PbRuO₄ (space group #113), biaxially strained by -2% in the (100) plane / MACE-MPA-0 (machine-learned potential) / cell volume per atom 12.8 Å³/atom